First-principles data

[r²SCAN] trigonal MnCm6Si2S14 (#143): electrons per atom (filled shells, S 3p) = 4.6, band centre from the valence band top (filled shells, S 3p) = -2.86 eV
[r²SCAN] orthorhombic La2PdPtSn4 (#38): electrons per atom (filled shells, Pt 5d) = 9.0, band centre from the Fermi level (filled shells, Pt 5d) = -3.76 eV, electrons per atom (filled shells, Sn 5s) = 1.4, band centre from the Fermi level (filled shells, Sn 5s) = -7.84 eV, electrons per atom (filled shells, Sn 5p) = 2.7, band centre from the Fermi level (filled shells, Sn 5p) = -3.05 eV
[r²SCAN+rVV10] trigonal KYCu2Sb2 (#164): electrons per atom (filled shells, Sb 5s) = 1.6, band centre from the Fermi level (filled shells, Sb 5s) = -9.79 eV, electrons per atom (filled shells, Sb 5p) = 4.2, band centre from the Fermi level (filled shells, Sb 5p) = -2.83 eV
[r²SCAN] monoclinic Sr4Mg3Zn2 (#12): electrons per atom (filled shells, Zn 3d) = 10, band centre from the Fermi level (filled shells, Zn 3d) = -7.24 eV
[r²SCAN] NiPd9Zn2 (P4/mmm): electrons per atom (filled shells, Ni 3d) = 8.7, band centre from the Fermi level (filled shells, Ni 3d) = -1.97 eV, electrons per atom (filled shells, Pd 4d) = 9.4, band centre from the Fermi level (filled shells, Pd 4d) = -2.71 eV, electrons per atom (filled shells, Zn 3d) = 10, band centre from the Fermi level (filled shells, Zn 3d) = -7.00 eV
[r²SCAN] Ag5ZnGa4 (C2/m): electrons per atom (filled shells, Ag 4d) = 9.8, band centre from the Fermi level (filled shells, Ag 4d) = -5.02 eV, electrons per atom (filled shells, Zn 3d) = 10, band centre from the Fermi level (filled shells, Zn 3d) = -7.95 eV, electrons per atom (filled shells, Ga 4s) = 1.3, band centre from the Fermi level (filled shells, Ga 4s) = -6.12 eV
[r²SCAN] monoclinic Zr2TiRh4As4 (#6): electrons per atom (filled shells, As 4s) = 1.6, band centre from the Fermi level (filled shells, As 4s) = -12.12 eV, electrons per atom (filled shells, As 4p) = 3.6, band centre from the Fermi level (filled shells, As 4p) = -4.34 eV
[r²SCAN] cubic ordered Sr0.5Ca0.5Ge2 (#216): electrons per atom (filled shells, Ge 4s) = 1.6, band centre from the valence band top (filled shells, Ge 4s) = -7.73 eV, electrons per atom (filled shells, Ge 4p) = 2.9, band centre from the valence band top (filled shells, Ge 4p) = -3.08 eV
[r²SCAN] Ag2Zn5 (R-3m): electrons per atom (filled shells, Ag 4d) = 9.9, band centre from the Fermi level (filled shells, Ag 4d) = -5.62 eV, electrons per atom (filled shells, Zn 3d) = 10, band centre from the Fermi level (filled shells, Zn 3d) = -8.08 eV
[r²SCAN] tetragonal Cr4Ni15Ga (#123): electrons per atom (filled shells, Ga 4p) = 2.6, band centre from the Fermi level (filled shells, Ga 4p) = -4.41 eV
[r²SCAN] monoclinic Rb2ZrMo3O12 (#15): electrons per atom (filled shells, Rb 4p) = 6.0, band centre from the valence band top (filled shells, Rb 4p) = -7.94 eV, electrons per atom (filled shells, Zr 4d) = 1.7, band centre from the valence band top (filled shells, Zr 4d) = -3.03 eV, electrons per atom (filled shells, Mo 4d) = 3.4, band centre from the valence band top (filled shells, Mo 4d) = -3.40 eV
[r²SCAN+U] monoclinic RbCe2Cl6 (#15): electrons per atom (filled shells, Cl 3p) = 5.5, band centre from the valence band top (filled shells, Cl 3p) = -5.62 eV
[r²SCAN+rVV10] monoclinic CuHP2O6 (#15): electrons per atom (filled shells, Cu 3d) = 9.7, band centre from the valence band top (filled shells, Cu 3d) = -0.94 eV, electrons per atom (filled shells, H 1s) = 0.3, band centre from the valence band top (filled shells, H 1s) = -10.68 eV, electrons per atom (filled shells, P 3p) = 1.0, band centre from the valence band top (filled shells, P 3p) = -8.32 eV
[r²SCAN+rVV10] triclinic C7H6BFO3 (#2): electrons per atom (filled shells, O 2p) = 4.8, band centre from the valence band top (filled shells, O 2p) = -3.53 eV, electrons per atom (filled shells, F 2p) = 5.3, band centre from the valence band top (filled shells, F 2p) = -5.49 eV
[r²SCAN] La4FeGe (P-1): electrons per atom (filled shells, La 5d) = 2.3, band centre from the Fermi level (filled shells, La 5d) = -1.38 eV, electrons per atom (filled shells, La 4f) = 0.1, band centre from the Fermi level (filled shells, La 4f) = -1.06 eV, electrons per atom (filled shells, Fe 3d) = 6.7, band centre from the Fermi level (filled shells, Fe 3d) = -2.21 eV
[r²SCAN] orthorhombic V9GaGeSi (#25): electrons per atom (filled shells, Ge 4s) = 1.3, band centre from the Fermi level (filled shells, Ge 4s) = -9.64 eV, electrons per atom (filled shells, Ge 4p) = 3.3, band centre from the Fermi level (filled shells, Ge 4p) = -3.64 eV, electrons per atom (filled shells, Si 3p) = 3.2, band centre from the Fermi level (filled shells, Si 3p) = -3.56 eV